According to DFT-r2SCAN, NdPS4 [I41/acd] has an electron density of states mass of 4.4 m_e, an effective density of conduction states at 300 K of 2.3e+20 per cm³, a distance to the next conduction band of 0.00 eV, a hole mass of 2.2 m_e, a hole density of states mass of 3.3 m_e and an effective density of valence states at 300 K of 1.5e+20 per cm³. At the DFT-r2SCAN level, Mg5ZrPd6 [Immm] shows a mean Bader basin volume (Mg) of 5.6 Å³, a mean Bader basin volume (Zr) of 13.4 Å³ and a mean Bader basin volume (Pd) of 25.8 Å³. At the DFT-r2SCAN level, In5Sn7 [Pmm2] shows a states at the Fermi level of 0.49 per eV per atom. According to DFT-r2SCAN, Ca3HfTa3N8 [R-3m] has a mean Bader basin volume (Ca) of 11.8 Å³, a mean Bader basin volume (Hf) of 10.1 Å³, a mean Bader basin volume (Ta) of 10.2 Å³ and a mean Bader basin volume (N) of 14.6 Å³. According to r²SCAN+rVV10, C14H16N2S2 [P21/c] has a mean Bader basin volume (C) of 10.0 Å³, a mean Bader basin volume (H) of 6.2 Å³, a mean Bader basin volume (N) of 15.4 Å³ and a mean Bader basin volume (S) of 24.6 Å³. According to r²SCAN+rVV10 shifted to the HSE06 gap, Zn(O2)F2 [P2/c] has a refractive index at long wavelengths of 1.46, an electronic permittivity of 2.15, a refractive index at 589 nm of 1.48, a birefringence at long wavelengths of 0.096, a birefringence at 589 nm of 0.095 and a Abbe number of 49. At the DFT-r2SCAN level, ordered Zr0.5Ti0.5O2 [I41/a] shows an electron density of states mass of 8.4 m_e, an effective density of conduction states at 300 K of 6.1e+20 per cm³, a distance to the next conduction band of 0.00 eV, a hole mass of 2.3 m_e, a hole density of states mass of 3.5 m_e and an effective density of valence states at 300 K of 1.6e+20 per cm³. According to DFT-r2SCAN, La2NiSn2 [C2/m] has an electrons per atom (filled shells, Sn 5s) of 1.3, a band centre from the Fermi level (filled shells, Sn 5s) of -7.44 eV, an electrons per atom (filled shells, Sn 5p) of 2.9 and a band centre from the Fermi level (filled shells, Sn 5p) of -2.13 eV. At the DFT-r2SCAN level, SrFe2Ga3 [Cmcm] shows a log moment slope with log volume of 0.74 and a hydrostatic bulk modulus of 75.6 GPa. At the DFT-r2SCAN level, NiPtZn2 [P4/mmm] shows an absorption of a small sphere in water (400 to 700 nm) of 19 μm²/μm³ and an absorption of a small sphere in water (700 to 1350 nm) of 5.2 μm²/μm³. According to DFT-r2SCAN, La3Rh2PtIn3 [P-62m] has a states at the Fermi level per eV per atom of its element (La 5d) of 0.63, a states at the Fermi level per eV per atom of its element (La 4f) of 0.080, a states at the Fermi level per eV per atom of its element (Rh 4d) of 0.33, a states at the Fermi level per eV per atom of its element (Pt 5d) of 0.19, a states at the Fermi level per eV per atom of its element (In 5s) of 0.032 and a states at the Fermi level per eV per atom of its element (In 5p) of 0.50. At the r²SCAN+U level, Cu3O2(SeO4) [Cmcm] shows an electrons per atom (filled shells, Cu 3d) of 9.2, a band centre from the valence band top (filled shells, Cu 3d) of -3.63 eV, an electrons per atom (filled shells, Se 4p) of 1.4, a band centre from the valence band top (filled shells, Se 4p) of -6.78 eV, an electrons per atom (filled shells, O 2p) of 5.0 and a band centre from the valence band top (filled shells, O 2p) of -3.64 eV. According to DFT-r2SCAN, MnRh4Ir [Cmmm] has a mean Bader charge (Mn) of 0.94 e, a mean Bader charge (Rh) of -0.12 e and a mean Bader charge (Ir) of -0.47 e. According to DFT-r2SCAN, ordered Hf0.5Zr1.5Au [P4mm] has an elastic constant (C11) of 198 GPa, an elastic constant (C12) of 80.8 GPa, an elastic constant (C13) of 111 GPa, an elastic constant (C33) of 167 GPa, an elastic constant (C44) of 70.5 GPa and an elastic constant (C66) of 42.7 GPa. According to r²SCAN+U, LiGe2MoO6 [C2/c] has an energy above hull of 0.0 meV/atom and a density of 4.94 g/cm³. At the r²SCAN+rVV10 level, Ba2SnAs2 [P4/mbm] shows a reflectance (450 nm) of 42 %, a reflectance (550 nm) of 42 %, a reflectance (633 nm) of 39 % and a reflectance (650 nm) of 38 %. At the DFT-r2SCAN level, Sr4N2Se [Cmcm] shows an elastic constant (C44) of 29.3 GPa, an elastic constant (C55) of 25.1 GPa and an elastic constant (C66) of 25.9 GPa. At the r²SCAN+U level, BaMnWO6 [P312] shows a gap slope with pressure of 18.2 meV/GPa, a computed gap slope with log volume of -1.74 eV, a computed least direct gap slope with log volume of -1.96 eV, a log moment slope with log volume of 0.32 and a hydrostatic bulk modulus of 95.6 GPa. At the r²SCAN+rVV10 level, Sr2GeAsP [P21/m] shows a unscreened plasma energy of free electrons of 3.16 eV, a least unscreened plasma energy over polarisations of 0.73 eV, a lowest plasmon of 12.84 eV, a sunlight absorbed by an opaque piece of 60 %, a daylight through a 10 nm film of 56 % and a width of hyperbolic range of 1.04 eV. According to DFT-r2SCAN, NiCo4S8 [F-43m] has a net moment of 0.00 μB/atom. According to DFT-r2SCAN, La12Ni6Ga [Im-3] has a states at the Fermi level of 0.96 per eV per atom. According to DFT-r2SCAN, TiPd6Ag [P4/mmm] has an absorption of a small sphere in water (400 to 700 nm) of 11 μm²/μm³ and an absorption of a small sphere in water (700 to 1350 nm) of 3.6 μm²/μm³. At the DFT-r2SCAN level, BaZn2Ge2 [I4/mmm] shows an elastic constant (C11) of 109 GPa, an elastic constant (C12) of 30.4 GPa, an elastic constant (C13) of 40.3 GPa, an elastic constant (C33) of 94.4 GPa, an elastic constant (C44) of 45.4 GPa and an elastic constant (C66) of 42.1 GPa. At the DFT-r2SCAN level, YFeSi2 [P21/m] (remark: With all its spins parallel, the crystal lies 401 meV per spin above this order in r2SCAN, which is far more than in the model. So its spins don't follow the model, and none of these values can be relied on) shows a mean spins with what they induce (Fe) of 0.33 μB.